## orthorhombic NbMo in Cmmm, #65, (010) surface, 9.1 Å film
LDA results
work function: 4.74 eV

## rhombohedral In2PSb in R-3m, #166, (11-20) surface, 8.0 Å film
r2SCAN results
work function: 4.17 eV

## NbTiO4 in I-4m2, (100) surface, 5.9 Å film
r2SCAN results
work function: 3.45 eV

## Pt2STe in R3m, sheet, 4 layers
LDA results
remark: doubtful
work function: 4.77 eV

## monoclinic Ti2SiGe in C2/m, #12, (010) surface, 5.4 Å film
r2SCAN results
work function: 4.12 eV

## bcc In, (001) surface, 11.4 Å film
PBE results
work function: 3.79 eV
experiment: In (I4/mmm): work function 4.09 eV (polycrystal, photoelectric effect)

## monoclinic ZrTi2N3 in C2/m, #12, (100) surface, 6.5 Å film
LDA results
work function: 2.93 eV

## Mo5As4 in I4/m, (110) surface, 13.5 Å film
r2SCAN results
work function: 4.18 eV

## orthorhombic IrPtGe2 in Pmn21, #31, (100) surface, 5.5 Å film
r2SCAN results
work function: 4.78 eV

## CdI2-type FeBr2 in P-3m1, #164, 2D slab, 2 layers
r2SCAN+rVV10 results
work function: 5.26 eV

## R8 Ge, (11-20) surface, 17.3 Å film, hydrogen-capped
PBE results
work function: 4.11 eV

## rock-salt HfC in Fm-3m, (001) surface, 9.3 Å film
PBE+SOC results
work function: 3.96 eV
experiment: HfC (Fm-3m): work function 3.47 eV (298 K)

## tetragonal Co3Cu in I4/mmm, #139, (100) surface, 3.5 Å film
PBEsol results
work function: 4.79 eV

## tetragonal RuAl2 in I4/mmm, #139, (100) surface, 4.7 Å film
PBEsol results
work function: 4.44 eV

## tetragonal TaNiAl2 in I-4m2, #119, (100) surface, 5.7 Å film
PBE results
work function: 4.30 eV

## hexagonal WP in P-6m2, #187, (11-20) surface, 8.0 Å film
LDA results
work function: 4.95 eV

## Au2Al, (001) surface slab, about 9 Å thick, with In for the outermost Au
PBE results
work function: 3.87 eV

## tetragonal HfTaB2 in P4/mmm, #123, (110) surface, 4.7 Å film
r2SCAN+rVV10 results
work function: 4.95 eV

## IrPdGe in P4/nmm, (100) surface, 9.6 Å film
PBEsol results
work function: 5.01 eV

## YSc3In2N6 in C2/m, (100) surface, 14.6 Å film
PBEsol results
work function: 4.10 eV

## Ta2NbCN2 in Amm2, (010) surface, 9.2 Å film
r2SCAN results
work function: 4.60 eV

## CsCl-type VMn, (110) surface, 8.0 Å film
LDA results
remark: doubtful
work function: 5.05 eV

## hexagonal SrAu2 in P6/mmm, #191, (11-20) surface, 9.6 Å film
WC results
work function: 3.34 eV

## tetragonal HfNi2Si2 in I4/mmm, #139, (100) surface, 5.6 Å film
PBEsol results
work function: 4.67 eV

## orthorhombic CaSn in Cmcm, #63, (010) surface, 17.2 Å film
LDA results
work function: 2.78 eV

## NaMnP in P4/nmm, (100) surface, 7.4 Å film
PBEsol results
work function: 3.30 eV

## η-TiNi3 in P63/mmc, (0001) surface, 6.2 Å film
PBEsol results
work function: 5.05 eV

## YOI, N_O defect in a sheet, 1 in 8
PBEsol results
work function: 6.19 eV

## Sr4As2O, (100) surface slab, about 7 Å thick (on the ordered crystal's own axes)
PBE+D3 results
work function: 2.83 eV

## orthorhombic Pd2InAs in Pmn21, #31, (100) surface, 7.1 Å film
LDA results
work function: 4.85 eV

## trigonal CoNi2 in P-3m1, #164, (0001) surface, 12.0 Å film
r2SCAN results
work function: 4.74 eV

## orthorhombic PtPdCo2 in Pmmm, #47, (110) surface, 4.4 Å film
WC results
work function: 5.22 eV